α-cristobalite SiO2(101) surface with a single-silanol density of 4.9 nm⁻², reaction O-AlEt2* + NH3 → O-AlEt(NH2)* + C2H6 (co-reactant's ligand exchange; following O-H* + AlEt3 → O-AlEt2* + C2H6; the grafted Al is bonded to one O and one OH of the surface), 1.63 nm² cell | RPBE//r²SCAN+rVV10 (remark: r2SCAN+rVV10 missed its lab check on barriers) | forward reaction barrier from the adsorbed state: 0.97 eV | transition-state energy relative to the separated reactants: 0.15 eV | reverse barrier from the adsorbed products: 0.81 eV
monoclinic HfO2, Sn incorporated on the Hf sublattice adjacent to interstitial O, charge +2, atom: Hf with 8 O at 2.04 to 2.26 Å, 2.3 Å from the defect | HSE06 ΔSCF on r²SCAN geometries (remark: such values missed their lab check, which had only other elements; the frozen core may make Hf's shifts 10 to 20% too large) | Hf 4f binding energy shift with respect to the pristine bulk: 0.79 eV
Mg and Ta co-doped wurtzite GaN (33.3% and 16.7% of cation sites, respectively), stress-free, one quasi-random Ga24Mg16Ta8N48 cell | LDA (remark: the same calculation in r2SCAN+rVV10 missed its lab check) | high-frequency relative permittivity ε∞ perpendicular to c: 5.99 | ion-clamped dielectric constant parallel to c: 6.37
a single Ti adatom on monolayer MoS2 | r²SCAN+rVV10 (remark: the adatom is metastable, as it's lower once it enters or rearranges the surface; functionals disagree on its spin) | d_min(adatom–S) at the lowest-energy adsorption site: 2.32 Å | height above the topmost atom of the clean surface at the most stable adsorption site: 1.41 Å | QTAIM (Bader) charge at the minimum-energy site: 1.23 e | absolute Hirshfeld spin moment of the adatom at its most stable site: 2.03 Bohr magnetons